Relaxed structures from a DFT study of these cases:
- bis(tert-butylimido)bis(dimethylamido)molybdenum adsorbed on bare Co(0001)
- the reaction Mo(NtBu)2(NMe2)2 → Mo(NtBu)(NMe2)2* + NtBu* (Mo(NtBu)2(NMe2)2 = bis(tert-butylimido)bis(dimethylamido)molybdenum) on bare Co(0001)
- the reaction Mo(NtBu)2(NMe2)2 → Mo(NtBu)2(NMe2)* + NMe2* (Mo(NtBu)2(NMe2)2 = bis(tert-butylimido)bis(dimethylamido)molybdenum) on bare Co(0001)
- the reaction Mo(NtBu)2(NMe2)2 → C12H29MoN4* + H* (by C-H scission; Mo(NtBu)2(NMe2)2 = bis(tert-butylimido)bis(dimethylamido)molybdenum) on bare Co(0001)

They can include metastable forms and reference structures, such as a clean host or a free molecule. Learned potentials proposed many of the starting structures, and made any amorphous part.

A slab (C12Co112H30MoN4, net moment 200.6 μB), relaxed in r2SCAN+rVV10 with the first 56 atoms held:
159
Lattice="13.0347 0 0 -6.5174 11.2884 0 0 0 27.5" pbc="T T F"
Co 3.724 0.538 6
Co 10.242 0.538 6
Co -0.466 1.344 6
Co 6.052 1.344 6
Co 1.862 2.15 6
Co 8.38 2.15 6
Co 4.19 2.956 6
Co 10.707 2.956 6
Co 0 3.763 6
Co 6.517 3.763 6
Co 2.328 4.569 6
Co 8.845 4.569 6
Co -1.862 5.375 6
Co 4.655 5.375 6
Co 0.466 6.182 6
Co 6.983 6.182 6
Co -3.724 6.988 6
Co 2.793 6.988 6
Co -1.397 7.794 6
Co 5.121 7.794 6
Co 0.931 8.601 6
Co 7.448 8.601 6
Co -3.259 9.407 6
Co 3.259 9.407 6
Co -0.931 10.213 6
Co 5.586 10.213 6
Co -5.121 11.02 6
Co 1.397 11.02 6
Co 5.121 0.269 8.001
Co 11.638 0.269 8.001
Co 0.931 1.075 8.001
Co 7.448 1.075 8.001
Co 3.259 1.881 8.001
Co 9.776 1.881 8.001
Co -0.931 2.688 8.001
Co 5.586 2.688 8.001
Co 1.397 3.494 8.001
Co 7.914 3.494 8.001
Co 3.724 4.3 8.001
Co 10.242 4.3 8.001
Co -0.466 5.107 8.001
Co 6.052 5.107 8.001
Co 1.862 5.913 8.001
Co 8.38 5.913 8.001
Co -2.328 6.719 8.001
Co 4.19 6.719 8.001
Co 0 7.526 8.001
Co 6.517 7.526 8.001
Co -4.19 8.332 8.001
Co 2.328 8.332 8.001
Co -1.862 9.138 8.001
Co 4.655 9.138 8.001
Co 0.466 9.945 8.001
Co 6.983 9.945 8.001
Co -3.724 10.751 8.001
Co 2.793 10.751 8.001
Co 10.234 0.556 10.042
Co -0.472 1.348 10.047
Co 6.041 1.334 10.043
Co 1.865 2.148 10.048
Co 4.191 2.96 10.045
Co 4.669 5.375 10.042
Co 0.463 6.18 10.047
Co -1.406 7.776 10.042
Co 5.116 7.793 10.046
Co 7.438 8.611 10.043
Co -3.259 9.401 10.041
Co -5.122 11.019 10.049
Co 1.395 11.019 10.042
Co 3.722 0.533 10.054
Co 8.364 2.183 10.078
Co 10.711 2.992 10.098
Co 0.014 3.76 10.055
Co 6.554 3.755 10.088
Co 2.335 4.575 10.053
Co -1.874 5.341 10.092
Co 7.019 6.176 10.087
Co -3.751 6.961 10.077
Co 2.793 6.991 10.057
Co 0.928 8.596 10.058
Co 3.253 9.409 10.056
Co -0.932 10.203 10.054
Co 5.576 10.218 10.054
Co 8.862 4.564 10.287
Co 7.441 1.041 11.939
Co 9.776 1.909 11.939
Co -2.334 6.691 11.939
Co -4.187 8.363 11.936
Co 5.111 0.248 11.974
Co 11.629 0.268 11.966
Co 0.944 1.063 11.963
Co 3.248 1.872 11.974
Co -0.891 2.673 11.987
Co 5.541 2.659 11.952
Co 1.423 3.495 11.965
Co 3.729 4.309 11.97
Co -0.431 5.11 11.973
Co 6.051 5.108 11.953
Co 1.874 5.92 11.976
Co 4.185 6.715 11.971
Co -0.004 7.525 11.971
Co 6.48 7.567 11.952
Co 2.324 8.333 11.988
Co -1.855 9.129 11.963
Co 4.639 9.149 11.979
Co 0.469 9.933 11.979
Co 6.975 9.965 11.972
Co -3.718 10.753 11.976
Co 2.797 10.753 11.965
Co 7.835 3.444 12.277
Co 8.326 5.987 12.271
Co 10.33 4.281 12.492
H -0.236 2.754 13.954
N 7.595 2.916 14.249
H -0.051 5.254 14.215
N 8.32 6.581 14.234
H 5.608 2.183 14.283
H 6.764 8.018 14.267
H 9.263 1.61 14.423
H -2.672 7.15 14.389
H -3.83 8.493 14.45
H 7.678 0.812 14.469
N 10.474 4.222 14.452
H 5.758 3.925 14.582
H 6.24 6.351 14.575
Mo 8.681 4.606 14.69
C 8.238 1.704 14.787
C 6.226 2.958 14.772
C 7.041 7.069 14.759
C -3.651 7.453 14.764
H 11.599 1.826 14.901
C -0.729 2.657 14.938
C -0.42 5.125 15.242
C -1.406 3.963 15.34
H 0.072 2.408 15.639
H -0.885 6.064 15.551
H 7.122 7.256 15.837
H 8.247 1.733 15.886
H 6.23 2.76 15.851
H 0.451 4.938 15.874
H -3.641 7.42 15.862
N 8.246 4.711 16.4
C -1.85 3.817 16.795
H 10.485 2.987 16.901
H -2.337 4.725 17.146
H 5.961 5.991 17.16
H 5.684 4.251 17.276
H -0.977 3.62 17.418
C 7.728 4.851 17.742
C 6.211 5.093 17.723
H 8.191 6.97 17.899
H 7.557 2.706 18.043
C 8.413 6.042 18.428
C 8.018 3.567 18.532
H 9.494 5.909 18.456
H 9.089 3.39 18.611
H 5.849 5.217 18.746
H 7.605 3.652 19.539
H 8.05 6.137 19.453

A slab (C12Co112H30MoN4, net moment 200 μB), relaxed in r2SCAN+rVV10 with the first 56 atoms held:
159
Lattice="13.0347 0 0 -6.5174 11.2884 0 0 0 27.5" pbc="T T F"
Co 3.724 0.538 6
Co 10.242 0.538 6
Co -0.466 1.344 6
Co 6.052 1.344 6
Co 1.862 2.15 6
Co 8.38 2.15 6
Co 4.19 2.956 6
Co 10.707 2.956 6
Co 0 3.763 6
Co 6.517 3.763 6
Co 2.328 4.569 6
Co 8.845 4.569 6
Co -1.862 5.375 6
Co 4.655 5.375 6
Co 0.466 6.182 6
Co 6.983 6.182 6
Co -3.724 6.988 6
Co 2.793 6.988 6
Co -1.397 7.794 6
Co 5.121 7.794 6
Co 0.931 8.601 6
Co 7.448 8.601 6
Co -3.259 9.407 6
Co 3.259 9.407 6
Co -0.931 10.213 6
Co 5.586 10.213 6
Co -5.121 11.02 6
Co 1.397 11.02 6
Co 5.121 0.269 8.001
Co 11.638 0.269 8.001
Co 0.931 1.075 8.001
Co 7.448 1.075 8.001
Co 3.259 1.881 8.001
Co 9.776 1.881 8.001
Co -0.931 2.688 8.001
Co 5.586 2.688 8.001
Co 1.397 3.494 8.001
Co 7.914 3.494 8.001
Co 3.724 4.3 8.001
Co 10.242 4.3 8.001
Co -0.466 5.107 8.001
Co 6.052 5.107 8.001
Co 1.862 5.913 8.001
Co 8.38 5.913 8.001
Co -2.328 6.719 8.001
Co 4.19 6.719 8.001
Co 0 7.526 8.001
Co 6.517 7.526 8.001
Co -4.19 8.332 8.001
Co 2.328 8.332 8.001
Co -1.862 9.138 8.001
Co 4.655 9.138 8.001
Co 0.466 9.945 8.001
Co 6.983 9.945 8.001
Co -3.724 10.751 8.001
Co 2.793 10.751 8.001
Co 3.719 0.54 10.043
Co 6.05 1.353 10.038
Co 4.196 2.96 10.05
Co 10.713 2.953 10.039
Co -0.006 3.763 10.048
Co 8.825 4.534 10.042
Co -3.691 6.998 10.028
Co -3.263 9.418 10.03
Co -0.929 10.201 10.04
Co 5.573 10.221 10.048
Co -5.129 11.017 10.048
Co 10.225 0.54 10.057
Co -0.471 1.341 10.06
Co 1.853 2.154 10.052
Co 8.368 2.177 10.094
Co 2.329 4.568 10.059
Co -1.875 5.406 10.086
Co 4.677 5.362 10.087
Co 0.472 6.176 10.051
Co 6.938 6.19 10.105
Co 2.799 6.984 10.055
Co -1.406 7.779 10.081
Co 5.132 7.796 10.087
Co 0.926 8.593 10.062
Co 7.42 8.575 10.069
Co 3.246 9.407 10.057
Co 1.388 11.023 10.063
Co 6.534 3.779 10.183
Co 5.115 0.23 11.932
Co 10.246 4.251 11.935
Co 8.417 5.952 11.873
Co -4.185 8.355 11.919
Co 11.623 0.273 11.981
Co 0.925 1.08 11.982
Co 7.461 1.088 11.964
Co 3.227 1.874 11.958
Co 9.756 1.876 11.988
Co 5.54 2.625 11.985
Co -0.929 2.677 11.976
Co 1.386 3.496 11.983
Co 3.717 4.307 11.979
Co -0.457 5.108 11.962
Co 1.864 5.916 11.987
Co 4.191 6.702 11.969
Co -0.03 7.511 11.983
Co 2.321 8.328 11.985
Co -1.866 9.113 11.965
Co 4.633 9.145 11.96
Co 0.457 9.921 11.987
Co 6.971 9.977 11.951
Co -3.722 10.751 11.963
Co 2.779 10.757 11.994
Co -2.399 6.662 12.247
Co 6.53 7.552 12.183
Co 7.928 3.584 12.303
Co 6.065 5.074 12.251
H 5.046 2.404 13.842
N 7.032 4.362 13.957
H 6.644 1.535 14.081
H 10.287 4.188 14.239
N -2.968 6.306 14.204
N 6.589 7.702 14.197
Mo 7.902 6.085 14.349
H 6.619 9.808 14.342
H -4.817 9.056 14.363
C 5.895 2.194 14.532
H 4.785 6.64 14.517
H -1.281 5.103 14.639
H -2.847 8.386 14.606
H 4.662 8.401 14.669
C 7.19 8.938 14.711
C -2.371 5.079 14.76
H -1.352 7.492 14.86
C 5.298 7.532 14.878
C -2.441 7.444 14.977
C 6.501 3.48 15.062
H 4.531 4.349 15.118
H 5.427 1.633 15.346
H 8.39 2.493 15.381
C 5.374 4.202 15.8
H -2.609 4.97 15.823
H 7.172 8.954 15.803
C 7.655 3.048 15.97
H -2.68 7.338 16.039
H 5.446 7.454 15.964
N 7.991 6.179 16.129
H 5.696 5.169 16.17
H 8.146 3.902 16.423
H 5.029 3.603 16.646
H 7.283 2.391 16.76
H -4.048 8.39 17.307
C 8.145 6.387 17.563
H -2.715 6.153 17.696
H 7.265 8.371 17.727
H 9.424 4.635 17.859
C 8.225 7.884 17.899
H 6.01 6.265 17.994
C 9.415 5.699 18.097
H 6.864 4.723 18.17
C 6.941 5.8 18.318
H -4.56 8.001 18.956
H 9.44 5.801 19.184
H 7.065 5.994 19.385

A slab (C12Co112H30MoN4, net moment 200.6 μB), relaxed in r2SCAN+rVV10 with the first 56 atoms held:
159
Lattice="13.0347 0 0 -6.5174 11.2884 0 0 0 27.5" pbc="T T F"
Co 3.724 0.538 6
Co 10.242 0.538 6
Co -0.466 1.344 6
Co 6.052 1.344 6
Co 1.862 2.15 6
Co 8.38 2.15 6
Co 4.19 2.956 6
Co 10.707 2.956 6
Co 0 3.763 6
Co 6.517 3.763 6
Co 2.328 4.569 6
Co 8.845 4.569 6
Co -1.862 5.375 6
Co 4.655 5.375 6
Co 0.466 6.182 6
Co 6.983 6.182 6
Co -3.724 6.988 6
Co 2.793 6.988 6
Co -1.397 7.794 6
Co 5.121 7.794 6
Co 0.931 8.601 6
Co 7.448 8.601 6
Co -3.259 9.407 6
Co 3.259 9.407 6
Co -0.931 10.213 6
Co 5.586 10.213 6
Co -5.121 11.02 6
Co 1.397 11.02 6
Co 5.121 0.269 8.001
Co 11.638 0.269 8.001
Co 0.931 1.075 8.001
Co 7.448 1.075 8.001
Co 3.259 1.881 8.001
Co 9.776 1.881 8.001
Co -0.931 2.688 8.001
Co 5.586 2.688 8.001
Co 1.397 3.494 8.001
Co 7.914 3.494 8.001
Co 3.724 4.3 8.001
Co 10.242 4.3 8.001
Co -0.466 5.107 8.001
Co 6.052 5.107 8.001
Co 1.862 5.913 8.001
Co 8.38 5.913 8.001
Co -2.328 6.719 8.001
Co 4.19 6.719 8.001
Co 0 7.526 8.001
Co 6.517 7.526 8.001
Co -4.19 8.332 8.001
Co 2.328 8.332 8.001
Co -1.862 9.138 8.001
Co 4.655 9.138 8.001
Co 0.466 9.945 8.001
Co 6.983 9.945 8.001
Co -3.724 10.751 8.001
Co 2.793 10.751 8.001
Co -0.447 1.34 10.041
Co 8.38 2.153 10.046
Co 6.509 3.75 10.042
Co -0.002 3.763 10.042
Co 2.324 4.583 10.044
Co 4.657 5.371 10.045
Co -3.725 6.99 10.047
Co -1.409 7.81 10.042
Co 5.116 7.791 10.048
Co 0.925 8.601 10.041
Co 5.592 10.215 10.047
Co 1.41 11.022 10.044
Co 10.25 0.541 10.055
Co 6.027 1.314 10.088
Co 1.897 2.146 10.078
Co 4.164 2.928 10.088
Co 10.71 2.958 10.057
Co 8.846 4.566 10.057
Co -1.866 5.378 10.059
Co 0.456 6.185 10.055
Co 6.983 6.171 10.053
Co 2.79 6.99 10.054
Co 7.439 8.588 10.056
Co -3.284 9.433 10.092
Co 3.258 9.406 10.05
Co -0.942 10.248 10.077
Co -5.093 10.998 10.096
Co 3.71 0.524 10.288
Co 0.953 1.06 11.939
Co 1.37 3.518 11.939
Co -1.885 9.156 11.938
Co 0.492 9.925 11.936
Co 11.642 0.276 11.967
Co 7.502 1.084 11.952
Co 9.792 1.889 11.979
Co -0.932 2.682 11.965
Co 5.584 2.685 11.954
Co 7.912 3.499 11.971
Co 10.242 4.301 11.989
Co 3.721 4.353 11.952
Co -0.478 5.109 11.98
Co 6.057 5.098 11.971
Co 1.847 5.931 11.975
Co 8.379 5.897 11.975
Co -2.326 6.722 11.971
Co 4.188 6.732 11.974
Co -0.012 7.523 11.965
Co 6.503 7.501 11.965
Co -4.204 8.298 11.977
Co 2.326 8.326 11.977
Co 4.639 9.133 11.964
Co 6.951 9.919 11.984
Co 2.813 10.745 11.973
Co 5.211 0.273 12.271
Co 3.253 1.973 12.277
Co -3.785 10.682 12.494
H 6.673 9.335 13.968
H -4.314 7.894 14.189
N -0.79 11.275 14.236
H 7.748 0.621 14.269
N 2.913 2.439 14.251
H 3.27 4.526 14.288
H 0.948 1.647 14.416
H -1.311 9.221 14.392
H 1.049 3.418 14.476
H 0.429 9.559 14.46
N -3.907 10.582 14.454
H 6.565 1.907 14.572
H 4.704 3.526 14.591
Mo 3.836 0.657 14.693
C 6.787 0.856 14.76
C 1.541 2.484 14.788
C 3.631 3.604 14.777
C -0.563 9.921 14.77
H 6.5 10.825 14.938
C 6.854 9.793 14.956
C -4.209 8.269 15.217
C -4.708 9.707 15.34
H -3.157 8.19 15.497
H 6.241 9.221 15.657
H 6.908 0.696 15.838
H 1.559 2.453 15.887
H 3.455 3.699 15.855
H 8.238 7.607 15.858
H -0.601 9.93 15.868
N 4.144 0.974 16.404
C -4.59 10.144 16.799
H -4.949 11.166 16.923
H 6.371 2.35 17.146
H -3.557 10.098 17.138
H 4.986 3.435 17.313
H -5.196 9.483 17.42
C 4.528 1.348 17.746
C 5.476 2.556 17.732
H -0.353 11.209 17.891
H 2.733 2.529 18.069
C 5.241 0.164 18.417
H -1.912 10.566 18.428
H 2.601 0.855 18.636
C 3.271 1.71 18.55
H 5.782 2.792 18.754
H 5.492 0.42 19.448
H 3.556 2.03 19.555

A slab (C12Co112H30MoN4, net moment 199.8 μB), relaxed in r2SCAN+rVV10 with the first 56 atoms held:
159
Lattice="13.0347 0 0 -6.5174 11.2884 0 0 0 27.5" pbc="T T F"
Co 3.724 0.538 6
Co 10.242 0.538 6
Co -0.466 1.344 6
Co 6.052 1.344 6
Co 1.862 2.15 6
Co 8.38 2.15 6
Co 4.19 2.956 6
Co 10.707 2.956 6
Co 0 3.763 6
Co 6.517 3.763 6
Co 2.328 4.569 6
Co 8.845 4.569 6
Co -1.862 5.375 6
Co 4.655 5.375 6
Co 0.466 6.182 6
Co 6.983 6.182 6
Co -3.724 6.988 6
Co 2.793 6.988 6
Co -1.397 7.794 6
Co 5.121 7.794 6
Co 0.931 8.601 6
Co 7.448 8.601 6
Co -3.259 9.407 6
Co 3.259 9.407 6
Co -0.931 10.213 6
Co 5.586 10.213 6
Co -5.121 11.02 6
Co 1.397 11.02 6
Co 5.121 0.269 8.001
Co 11.638 0.269 8.001
Co 0.931 1.075 8.001
Co 7.448 1.075 8.001
Co 3.259 1.881 8.001
Co 9.776 1.881 8.001
Co -0.931 2.688 8.001
Co 5.586 2.688 8.001
Co 1.397 3.494 8.001
Co 7.914 3.494 8.001
Co 3.724 4.3 8.001
Co 10.242 4.3 8.001
Co -0.466 5.107 8.001
Co 6.052 5.107 8.001
Co 1.862 5.913 8.001
Co 8.38 5.913 8.001
Co -2.328 6.719 8.001
Co 4.19 6.719 8.001
Co 0 7.526 8.001
Co 6.517 7.526 8.001
Co -4.19 8.332 8.001
Co 2.328 8.332 8.001
Co -1.862 9.138 8.001
Co 4.655 9.138 8.001
Co 0.466 9.945 8.001
Co 6.983 9.945 8.001
Co -3.724 10.751 8.001
Co 2.793 10.751 8.001
Co 10.237 0.546 10.041
Co 6.052 1.339 10.043
Co 1.865 2.145 10.048
Co 4.191 2.958 10.05
Co 0.463 6.173 10.039
Co 6.985 6.172 10.049
Co -3.727 6.987 10.046
Co -1.389 7.799 10.036
Co -0.927 10.213 10.046
Co -5.13 11.018 10.044
Co 1.403 11.021 10.048
Co 3.72 0.535 10.053
Co -0.491 1.373 10.1
Co 8.377 2.176 10.087
Co -0.007 3.739 10.081
Co 6.546 3.76 10.087
Co 2.324 4.564 10.06
Co -1.884 5.365 10.077
Co 4.655 5.366 10.057
Co 2.794 6.982 10.064
Co 5.117 7.786 10.056
Co 0.941 8.598 10.051
Co 7.442 8.595 10.055
Co -3.261 9.408 10.053
Co 3.259 9.401 10.058
Co 5.582 10.215 10.052
Co 10.724 3.002 10.152
Co 8.856 4.541 10.152
Co 5.564 2.678 11.947
Co -0.45 5.09 11.945
Co -2.321 6.785 11.944
Co 11.611 0.232 11.97
Co 5.105 0.262 11.961
Co 7.439 1.028 11.959
Co 0.946 1.061 11.954
Co 3.256 1.877 11.979
Co 9.783 1.871 11.994
Co 1.401 3.484 11.978
Co 3.725 4.297 11.988
Co 6.05 5.104 11.974
Co 1.859 5.902 11.98
Co 8.362 5.938 11.973
Co 4.184 6.71 11.988
Co 0.012 7.526 11.952
Co 6.503 7.524 11.976
Co 2.332 8.324 11.99
Co -4.197 8.351 11.973
Co 4.649 9.117 11.975
Co -1.86 9.163 11.963
Co 0.464 9.926 11.969
Co 6.983 9.933 11.966
Co -3.73 10.749 11.978
Co 2.792 10.745 11.976
Co -0.933 2.641 12.237
Co 7.891 3.425 12.205
Co 10.261 4.46 12.262
H -1.5 7.203 14.012
H 11.512 0.193 14.108
H 7.51 0.951 14.134
N -0.991 2.256 14.201
N 7.749 3.069 14.179
N 10.271 4.668 14.33
H 8.963 6.989 14.307
H 0.218 0.514 14.39
H 5.998 1.877 14.38
Mo 9.926 2.876 14.398
H 7.485 5.126 14.542
C 12.232 0.864 14.606
C 7.074 1.845 14.608
H -0.093 4.094 14.717
H -0.426 5.988 14.723
H 1 2.703 14.766
H 6.033 4.147 14.782
C 7.124 4.173 14.916
C -1.31 6.598 14.912
C -0.024 3.042 14.978
C -2.542 5.779 15.292
C -3.742 6.735 15.322
H 12.055 0.749 15.683
H 7.188 1.705 15.69
H -1.079 7.303 15.714
H -3.442 7.665 15.809
H 8.454 6.315 15.874
N 9.799 2.208 16.031
H 7.344 4.097 15.992
H -0.21 2.922 16.054
H 3.699 10.873 16.508
H 1.963 11.193 16.504
C -2.341 5.227 16.706
H -1.44 4.619 16.767
H 9.843 4.614 16.999
C 9.402 0.043 17.07
C 9.675 1.536 17.301
H -2.248 6.062 17.404
H 11.819 1.251 17.612
H 7.567 2.028 17.607
H 2.787 10.812 18.027
C 10.969 1.713 18.113
C 8.524 2.156 18.111
H 11.186 2.771 18.261
H 8.693 3.222 18.268
H 10.854 1.243 19.092
H 8.462 1.671 19.088

A slab (C12Co112H30MoN4, net moment 200.5 μB), relaxed in r2SCAN+rVV10 with the first 56 atoms held:
159
Lattice="13.0347 0 0 -6.5174 11.2884 0 0 0 27.5" pbc="T T F"
Co 3.724 0.538 6
Co 10.242 0.538 6
Co -0.466 1.344 6
Co 6.052 1.344 6
Co 1.862 2.15 6
Co 8.38 2.15 6
Co 4.19 2.956 6
Co 10.707 2.956 6
Co 0 3.763 6
Co 6.517 3.763 6
Co 2.328 4.569 6
Co 8.845 4.569 6
Co -1.862 5.375 6
Co 4.655 5.375 6
Co 0.466 6.182 6
Co 6.983 6.182 6
Co -3.724 6.988 6
Co 2.793 6.988 6
Co -1.397 7.794 6
Co 5.121 7.794 6
Co 0.931 8.601 6
Co 7.448 8.601 6
Co -3.259 9.407 6
Co 3.259 9.407 6
Co -0.931 10.213 6
Co 5.586 10.213 6
Co -5.121 11.02 6
Co 1.397 11.02 6
Co 5.121 0.269 8.001
Co 11.638 0.269 8.001
Co 0.931 1.075 8.001
Co 7.448 1.075 8.001
Co 3.259 1.881 8.001
Co 9.776 1.881 8.001
Co -0.931 2.688 8.001
Co 5.586 2.688 8.001
Co 1.397 3.494 8.001
Co 7.914 3.494 8.001
Co 3.724 4.3 8.001
Co 10.242 4.3 8.001
Co -0.466 5.107 8.001
Co 6.052 5.107 8.001
Co 1.862 5.913 8.001
Co 8.38 5.913 8.001
Co -2.328 6.719 8.001
Co 4.19 6.719 8.001
Co 0 7.526 8.001
Co 6.517 7.526 8.001
Co -4.19 8.332 8.001
Co 2.328 8.332 8.001
Co -1.862 9.138 8.001
Co 4.655 9.138 8.001
Co 0.466 9.945 8.001
Co 6.983 9.945 8.001
Co -3.724 10.751 8.001
Co 2.793 10.751 8.001
Co 10.248 0.534 10.046
Co -0.452 1.345 10.04
Co 6.045 1.34 10.043
Co 1.869 2.153 10.044
Co 4.188 2.947 10.045
Co 8.848 4.571 10.045
Co -1.867 5.38 10.046
Co 4.654 5.372 10.047
Co 6.98 6.182 10.045
Co -1.4 7.809 10.039
Co 5.121 7.792 10.044
Co 0.934 8.604 10.05
Co 3.261 9.411 10.047
Co -0.931 10.22 10.042
Co 3.689 0.504 10.119
Co 8.381 2.149 10.052
Co 10.708 2.954 10.052
Co -0.002 3.769 10.051
Co 6.52 3.761 10.051
Co 2.328 4.574 10.052
Co 0.465 6.183 10.053
Co -3.743 7.02 10.084
Co 2.79 6.989 10.056
Co 7.463 8.618 10.127
Co 5.621 10.2 10.086
Co 1.398 11.023 10.054
Co -3.298 9.415 10.174
Co -5.111 10.983 10.174
Co 11.629 0.292 11.938
Co -2.303 6.713 11.935
Co 5.148 0.277 11.977
Co 0.941 1.104 11.96
Co 7.459 1.081 11.972
Co 3.269 1.915 11.987
Co 9.773 1.883 11.979
Co -0.934 2.701 11.962
Co 5.598 2.695 11.958
Co 1.39 3.513 11.967
Co 7.916 3.481 11.974
Co 3.726 4.317 11.963
Co 10.247 4.29 11.972
Co -0.463 5.106 11.98
Co 6.042 5.1 11.969
Co 1.861 5.915 11.985
Co 8.367 5.873 11.953
Co 4.181 6.711 11.969
Co 0.013 7.521 11.959
Co 6.504 7.508 11.96
Co 2.317 8.328 11.977
Co 4.618 9.119 11.954
Co -1.836 9.153 11.96
Co 0.48 9.942 11.971
Co 2.784 10.756 11.973
Co -4.174 8.272 12.247
Co 6.92 9.945 12.25
Co -3.649 10.839 12.494
H 3.835 2.282 13.977
H 5.543 0.436 14.229
N -3.794 7.782 14.214
N 6.381 10.224 14.229
H 8.953 5.685 14.272
H 4.357 9.6 14.284
H 0.384 0.99 14.407
H -1.85 8.63 14.376
N -3.583 10.971 14.448
H 11.677 0.649 14.469
H 7.482 6.643 14.537
H -1.904 6.857 14.46
H 5.54 8.303 14.548
C 8.553 6.601 14.743
Mo -4.755 9.553 14.657
C 12.67 0.285 14.774
C -2.424 7.781 14.756
C 5.325 9.353 14.754
H 2.332 2.261 14.939
C 3.401 2.043 14.963
C 5.171 0.295 15.253
C 3.676 0.593 15.349
H -1.128 10.556 15.552
H 3.884 2.724 15.668
H 8.712 6.524 15.825
H 5.224 9.497 15.837
H 12.707 0.264 15.872
H 5.735 0.976 15.895
H -2.446 7.83 15.853
N -5.04 9.186 16.364
C 3.231 0.414 16.799
H 2.168 0.631 16.904
H 7.002 6.756 17.116
H -3.106 10.685 17.14
H 5.699 7.944 17.217
H 3.792 1.104 17.433
C 6.632 7.615 17.674
C 7.667 8.75 17.702
H -3.687 7.378 17.875
H 6.192 10.317 18
C -4.096 8.244 18.399
H -3.331 9.02 18.434
C 7.087 9.932 18.492
H -5.222 10.739 18.577
H 6.416 7.293 18.695
H -4.33 7.944 19.423
H 6.812 9.605 19.497

A slab (C12Co112H30MoN4, net moment 199.9 μB), relaxed in r2SCAN+rVV10 with the first 56 atoms held:
159
Lattice="13.0347 0 0 -6.5174 11.2884 0 0 0 27.5" pbc="T T F"
Co 3.724 0.538 6
Co 10.242 0.538 6
Co -0.466 1.344 6
Co 6.052 1.344 6
Co 1.862 2.15 6
Co 8.38 2.15 6
Co 4.19 2.956 6
Co 10.707 2.956 6
Co 0 3.763 6
Co 6.517 3.763 6
Co 2.328 4.569 6
Co 8.845 4.569 6
Co -1.862 5.375 6
Co 4.655 5.375 6
Co 0.466 6.182 6
Co 6.983 6.182 6
Co -3.724 6.988 6
Co 2.793 6.988 6
Co -1.397 7.794 6
Co 5.121 7.794 6
Co 0.931 8.601 6
Co 7.448 8.601 6
Co -3.259 9.407 6
Co 3.259 9.407 6
Co -0.931 10.213 6
Co 5.586 10.213 6
Co -5.121 11.02 6
Co 1.397 11.02 6
Co 5.121 0.269 8.001
Co 11.638 0.269 8.001
Co 0.931 1.075 8.001
Co 7.448 1.075 8.001
Co 3.259 1.881 8.001
Co 9.776 1.881 8.001
Co -0.931 2.688 8.001
Co 5.586 2.688 8.001
Co 1.397 3.494 8.001
Co 7.914 3.494 8.001
Co 3.724 4.3 8.001
Co 10.242 4.3 8.001
Co -0.466 5.107 8.001
Co 6.052 5.107 8.001
Co 1.862 5.913 8.001
Co 8.38 5.913 8.001
Co -2.328 6.719 8.001
Co 4.19 6.719 8.001
Co 0 7.526 8.001
Co 6.517 7.526 8.001
Co -4.19 8.332 8.001
Co 2.328 8.332 8.001
Co -1.862 9.138 8.001
Co 4.655 9.138 8.001
Co 0.466 9.945 8.001
Co 6.983 9.945 8.001
Co -3.724 10.751 8.001
Co 2.793 10.751 8.001
Co 3.738 0.532 10.043
Co -0.473 1.345 10.04
Co 1.864 2.151 10.039
Co 4.192 2.944 10.038
Co 2.325 4.569 10.031
Co 0.446 6.176 10.042
Co -3.727 6.986 10.05
Co 2.778 7.011 10.047
Co -3.252 9.402 10.045
Co -5.122 11.014 10.027
Co 10.233 0.541 10.051
Co 6.061 1.342 10.05
Co 8.369 2.157 10.062
Co 10.694 2.958 10.062
Co -0.012 3.759 10.051
Co 6.507 3.791 10.085
Co 8.829 4.579 10.052
Co -1.877 5.372 10.058
Co 4.679 5.366 10.052
Co 6.945 6.196 10.135
Co -1.396 7.795 10.055
Co 5.14 7.821 10.142
Co 0.96 8.594 10.086
Co 7.439 8.579 10.09
Co 3.273 9.374 10.142
Co -0.918 10.204 10.058
Co 5.565 10.201 10.089
Co 1.408 11.015 10.056
Co 0.925 1.102 11.93
Co 3.685 4.258 11.935
Co 1.821 5.871 11.934
Co 4.128 6.657 11.914
Co 7.037 9.996 11.941
Co -3.69 10.75 11.935
Co 5.137 0.257 11.982
Co 11.607 0.298 11.962
Co 7.446 1.071 11.984
Co 3.259 1.86 11.957
Co 9.754 1.888 11.991
Co -0.951 2.693 11.981
Co 5.588 2.673 11.954
Co 1.368 3.479 11.965
Co 7.887 3.512 11.983
Co 10.214 4.294 11.982
Co -0.495 5.096 11.972
Co 8.349 5.921 11.982
Co -2.332 6.705 11.987
Co -0.014 7.52 11.962
Co -4.156 8.308 11.968
Co -1.846 9.134 11.985
Co 0.489 9.926 11.98
Co 2.8 10.731 11.986
Co 5.987 5.148 12.204
Co 2.373 8.268 12.203
Co 6.535 7.61 12.258
Co 4.737 9.182 12.266
H -4.98 10.129 13.77
N 5.768 8.597 13.989
H 0.173 0.006 14.064
H 3.623 4.242 14.109
N 5.506 5.244 14.185
N 2.541 7.9 14.202
H 1.756 5.924 14.262
H 5.026 3.196 14.438
Mo 4.557 7.175 14.365
C -5.716 10.512 14.507
C 4.592 4.188 14.63
H 0.57 7.209 14.557
H 2.973 9.941 14.567
H 7.46 5.871 14.713
C 1.609 6.902 14.739
H 7.176 4.13 14.822
H 1.278 9.484 14.781
C 2.313 9.157 14.94
C 6.729 5.116 14.997
H 8.213 8.065 15.06
C 6.495 9.372 15.068
H -5.116 10.979 15.291
H 4.876 10.735 15.494
H 4.387 4.275 15.699
H 1.755 6.774 15.818
C 7.467 8.428 15.774
H 2.483 9.023 16.011
C 5.497 10.014 16.03
H 6.494 5.216 16.065
N 4.419 7.009 16.138
H 6.947 7.577 16.203
H 4.858 9.27 16.495
H -5.047 8.959 16.574
H 6.043 10.552 16.809
H 2.801 5.131 17.199
H 4.438 4.604 17.636
C 4.197 6.77 17.556
H 2.186 7.622 17.695
C 3.669 5.352 17.823
H 6.283 6.275 17.962
H 3.484 8.8 17.962
C 3.175 7.768 18.129
H 5.883 7.978 18.23
C 5.514 6.957 18.325
H 3.369 5.268 18.87
H 3.096 7.61 19.207
H 5.346 6.747 19.384
